Task: estimate the LC-ωPBE-D3(BJ)/SMD//B3LYP-D4 result for the aqueous cleavage of the Ge-Si bond of Ge(OH)3-SiH3 (a cluster model of SiGe) by acid hydrolysis with H3O⁺ (3 further explicit waters, etchant at 1 mol/L, dissociative path) (remark: this method missed its lab check; probably too high, as the hydronium must stay beside the bond).
Answer: ΔG of the reactant complex vs. separated reactants (25 °C) 20.8 kJ/mol, ΔG_rel of the first saddle point vs. separated reactants, Ge-Si breaking with H transfer, 25 °C 237.6 kJ/mol, G(intermediate) − G(separated reactants) at 25 °C (bond cleaved, no new bond in its place) 176.3 kJ/mol and relative free energy of the product complex (PC) at 25 °C, with the sum of the isolated reactants set to zero 27.3 kJ/mol

Q: What does PBEsol on HSE06 geometries give for a Si–Zn defect pair (Si_Al–Zn_Al) in AlN (charge +1, spin 1/2, about C1 symmetry, nucleus: Al with 4 N at 1.86 to 1.92 Å, 1.9 Å from the atom with the most spin) (remark: the isotropic part lacks core polarization)?
A: The isotropic ²⁷Al HFCC is -16.3 MHz and the ²⁷Al anisotropic hyperfine constant b (A∥ = a + 2b) is 0.77 MHz.

Q: What does r2SCAN give for a Mn–Sn defect pair (Mn_Ga–Sn_Ga) in GaN (ground-state structure at each charge state q) (remark: not checked against measurements)?
A: The lowest diagonal component of the elastic dipole tensor in its principal axes, for charge state +1 and a Fermi level at the valence band edge (positive if it swells the crystal) is 4.6 eV, the intermediate principal value of the elastic dipole tensor (positive = expansive) for charge state +1, Fermi level at the VBM is 11.4 eV and the most positive principal value of the elastic dipole tensor for charge state +1, Fermi level pinned at the VBM (positive for an expansive defect) is 14.7 eV.

Q: What does harmonic transition-state theory on r2SCAN+rVV10//rev-vdW-DF2 give for Al(N(CH3)2)F2* → AlF2* + N(CH3)2* on the Al-terminated Ni2Al3(10-11) surface (remark: the same calculation in rev-vdW-DF2 missed its lab check on barriers; the barrier may be far too high, as the path may not begin at the reactant's lowest pose)?
A: The log₁₀ of the forward rate constant k_f (s⁻¹) at 200 °C is 2.0, the log₁₀ of the forward rate constant k_f (s⁻¹) at 300 °C is 3.9, the log₁₀ of the forward rate constant k_f (s⁻¹) at 400 °C is 5.3, the base-10 logarithm of the per-site reverse rate constant in s⁻¹ at 300 °C and unit coverages is 7.7 and the log10 of the reaction probability per gas-surface collision at 300 °C is 0.0.

Q: What does PBEsol on rescaled r2SCAN geometries give for a freestanding 1.17-nm-thick (001)-oriented thin film of tetragonal TaAs (space group I41md, #109) (8 atomic layers thick, inequivalent surfaces, Ta-terminated top covered by an ordered oxygen overlayer at 8.4 atoms nm⁻²) (remark: not checked against measurements)?
A: The oxygen adsorption energy ΔE_ads per adatom (referenced to ½ O2, negative if favorable, without zero-point correction) is -4.77 eV.

Q: What does HSE06 on r2SCAN geometries give for an O atom (bonded to 3 Ga; 2.76 Å from the defect) at interstitial H (charge -1; as H on metal; nearest metals Ga at 1.5 Å, Ga at 2.5 Å, Ga at 2.8 Å, Ga at 3.2 Å and Ga at 3.4 Å) in amorphous Ga2O3 (remark: such values missed their lab check; a learned potential made the glass; usually not the lowest form at this charge)?
A: The C_Q(¹⁷O) is 6.98 MHz.

Q: What does non-spin-polarized r2SCAN+rVV10//rev-vdW-DF2 give for the reaction Al(N(CH3)2)2* → Al(N(CH3)2)* + N(CH3)2* on RuAl(110) (remark: the same calculation in rev-vdW-DF2 missed its lab check; these minima needn't be the lowest)?
A: The E_a,fwd (from the adjacent pre-TS minimum) is 0.248 eV and the reverse barrier from the local minimum just after the transition state is 0.402 eV.

Q: What does r2SCAN give for Ga replacing Hf near the interface of an amorphous HfO2 layer on amorphous InGaZn4O7 (d = 0.4 Å from interface 2 into a-HfO2, local coordination 7 × O) (remark: one site in one model; involves a charge at which the stack's own anions bond to each other; the same calculation in HSE06 missed its lab check)?
A: The +1/-1 CTL referenced to the VBM of amorphous InGaZn4O7 is 0.61 eV.

Q: What does HSE06 give for the oxygen interstitial (O_i) in the vicinity of the SiO2–4H-SiC(11-20) interface (1.4 Å into the 4H-SiC from interface 1, bonded to 2 Si at charge +2, bonded to 3 Si at charge -2, Fermi level at the VBM of 4H-SiC, against O2 molecules) (remark: one site in one model; includes a wider rearrangement of the stack; the defect moves or rebonds away from this site; not checked against measurements)?
A: The defect formation energy in charge state 0 is -1.02 eV, the defect formation energy in charge state -1 is 2.72 eV and the defect formation energy in charge state -2 is 5.97 eV.

Task: estimate the r2SCAN result for an H atom (neighbours In at 1.90 Å (which has 5 O), In at 2.29 Å (5 O), In at 2.33 Å (5 O); nearest O at 2.61 and 2.62 Å) at an O vacancy holding one H (charge +1; as H on metal; the missing O was bonded to 4 In; nearest metals In at 2.2 Å, In at 2.2 Å, In at 2.4 Å, In at 2.6 Å and In at 3.6 Å) in amorphous In-Ga oxide (In:Ga = 2:1) (remark: such values missed their lab check, which had only other elements; a learned potential made the glass).
Answer: ²H quadrupole coupling C_Q (eQV_zz/h) 0.031 MHz and asymmetry η_Q of the quadrupole coupling tensor 0.61

Task: estimate the PBEsol on HSE06 geometries result for a Te–vacancy defect pair (Te_As–V_Ga) in GaAs (charge -1, spin 1/2, about Cs symmetry, nucleus: As with 3 Ga at 2.45 Å, with the most spin) (remark: sensitive to the k-mesh).
Answer: N↑ − N↓ in the atom's Voronoi cell 0.297 electrons

Task: estimate the r2SCAN+rVV10 result for single Cs atom on a pristine 2D InSe sheet, one monolayer thick and freestanding (at its adsorption site) (remark: this method missed its lab check).
Answer: absolute out-of-plane displacement from the sheet mid-plane 5.34 Å

Q: What does harmonic transition-state theory on RPBE//rev-vdW-DF2 give for the AlClI3* → AlClI2* + I* step on a θ-CuAl2(101) slab with mixed Al/Cu termination?
A: The log₁₀ of the forward rate constant k_f (s⁻¹) at 200 °C is 9.0, the log₁₀ of the forward rate constant k_f (s⁻¹) at 300 °C is 9.6, the log₁₀ of the forward rate constant k_f (s⁻¹) at 400 °C is 10.0 and the base-10 logarithm of the per-site reverse rate constant in s⁻¹ at 300 °C and unit coverages is 2.0.

Q: What does r2SCAN give for an O atom (bonded to 1 In and 2 Ga; 2.56 Å from the defect) at an O vacancy (charge +2; the missing O was bonded to 3 Ga; nearest metals Ga at 2.1 Å, Ga at 2.3 Å, Ga at 2.7 Å, Ga at 2.7 Å and Ga at 3.8 Å) in amorphous In-Ga oxide (In:Ga = 1:5) (remark: not checked against measurements; a learned potential made the glass; without the cell's charged background, about 0.2 eV higher per unit of positive charge; with the core hole its sign may differ)?
A: The initial-state O 1s binding energy relative to the average for oxygen in the defect-free film is -0.01 eV and the initial-state O 1s core-level shift (CLS) from the same atom's binding energy in the pristine structure is 0.45 eV.

Q: What does G0W0@ωB97X-D3(BJ)//ωB97X-D3(BJ) give for gaseous AgCl(NH3) (name: amminechlorosilver) (remark: not checked against measurements)?
A: The electron binding energy of occupied level 7, numbered downward from the highest with degenerate levels taken together is 22.2 eV and the electron binding energy of occupied level 8, numbered downward from the highest with degenerate levels taken together is 30.1 eV.

Task: estimate the RPBE//r2SCAN+rVV10 result for the ligand transfer F* + SiCl3(CH3) → Cl* + SiFCl2(CH3), which hands Cl to a top Zr atom (originally bonded to 6 F) on (100)-oriented β-ZrF4 surface (cell area 1.54 nm²) (remark: not checked against measurements).
Answer: pre-reaction adsorption energy, negative for a bound state 0.56 eV, reaction energy from the separated reactants to the separated products -0.07 eV, energy change from the separated reactants to the products as adsorbed, desorption not included 0.70 eV and reaction energy of the product desorption step -0.77 eV